Simulation summary

formula & symmetry & theory & result \\
\hline
SrZnOS & Pbca & DFT-r2SCAN & electron effective mass for density of states calculations 0.30 m_0; effective conduction band density of states (300 K) 4.1e+18 cm^-3; E_CB2 − E_CB1 0.82 eV; hole effective mass mp* 0.95 m_0; effective hole mass for density of states calculations 1.2 m_0; hole effective density of states (Nv) at 300 K 3.5e+19 cm^-3 \\
Sc4C2BiAs & P-6m2 & DFT-r2SCAN & number of electrons in occupied 3d states per Sc atom 1.7; number of electrons in occupied 2p states per C atom 3.5; occupied C 2p band center relative to the Fermi level -2.10 eV; number of electrons in occupied 6s states per Bi atom 1.8; occupied Bi 6s band center relative to the Fermi level -11.31 eV; number of electrons in occupied 6p states per Bi atom 3.6 \\
Hf₂ZrPt & P4/mmm & DFT-r2SCAN & volume per atom 20.2 Å3/atom \\
Ba₃Pt₄As₄ & Immm & DFT-r2SCAN & bare intraband plasma frequency ħω_p 3.37 eV; lowest principal unscreened plasma frequency 2.11 eV; energy of the lowest plasmon mode 12.34 eV; plasmonic FOM (−Re ε/Im ε) at 633 nm 0.18; solar-weighted absorptance of an optically thick sample 50 %; VLT (10 nm film) 42 % \\
La₅Sn₁₁ & Immm & DFT-r2SCAN & imaginary part of the dielectric constant due to interband transitions at 3 eV 12; imaginary part of the dielectric constant due to interband transitions at 5 eV 7.8 \\
ordered LaOBr₀.₂₅Cl₀.₇₅ & P4mm & DFT-HSE06 & calculated smallest direct band-gap energy Eg,dir 5.55 eV; calculated band gap including spin-orbit coupling 5.47 eV \\
ordered LaNi₂Sb₀.₅P₁.₅ & P-4m2 & DFT-r2SCAN & electronic density of states N(EF) with SO coupling 0.43 per eV per atom \\
BaAgP & Cmcm & r2SCAN+rVV10 & electron effective mass for density of states calculations 0.26 m_0; effective conduction band density of states (300 K) 3.3e+18 cm^-3; E_CB2 − E_CB1 1.22 eV; hole effective mass mp* 0.22 m_0; effective hole mass for density of states calculations 0.32 m_0; hole effective density of states (Nv) at 300 K 4.6e+18 cm^-3 \\